crystal; case; functional; remark; result
the reaction Al(CH3)3* → Al(CH3)2* + CH3* on Al-terminated θ-CuAl2(001) precovered with 6.8 CH3 per nm²; 1.46 nm² cell; optB88-vdW//rev-vdW-DF2; "the same calculation in rev-vdW-DF2 missed its lab check on clean surfaces' barriers; the surface itself rearranges; the layer rearranges into a higher form than its reference, and a lower one may exist"; "transition-state energy relative to the adsorbed reactant 1.19 eV; Ea,rev (from separately adsorbed products) 0.46 eV; TS energy vs. gas-phase reactant 0.54 eV"
reaction (Cp)* → CHCHCHCHCH* on Rh(111) precovered with 9.9 O per nm²; 1.01 nm² cell; rev-vdW-DF2; "this method missed its lab check on clean surfaces' barriers; the layer rearranges into a higher form than its reference, and a lower one may exist; the search may have missed a lower arrangement of the layer"; "transition-state energy relative to the adsorbed reactant 1.69 eV; reverse activation barrier from the adsorbed product 0.23 eV; ΔEa,app (covered − clean), with gas-phase reference states 1.89 eV"
the reaction Mo((CH3)3CN)(N(CH3)2)* → Mo(N(CH3)2)* + (CH3)3CN* on Si-terminated tetragonal MoSi2(112); -; rev-vdW-DF2; "this method missed its lab check; an earlier saddle may be higher; the saddle is mainly another motion than the bond's breaking"; transition-state energy relative to the adsorbed reactant 1.37 eV
elementary step cyclo[C(C(CH2)2)CH(O)CHC(C)CHCH]* -> cyclo[C(C(CH)(CH2))CH(O)CHC(C)CHCH]* + H* on the Ru(0001) surface; -; rev-vdW-DF2; this method missed its lab check; transition-state energy relative to the adsorbed reactant 0.94 eV